Simulation summary

When Sr2MgZnSb2F2 (P-4m2) is calculated with the study of doping limits (r²SCAN, against HSE06's band edges), the VBM-referenced Fermi energy at the hole-doping limit is -0.36 eV and the n-type Fermi-level pinning position below the conduction band edge is 0.51 eV. When TiBe2C2 (P-3m1) is calculated with r2SCAN, the G is 223 GPa and the elastic modulus is 507 GPa.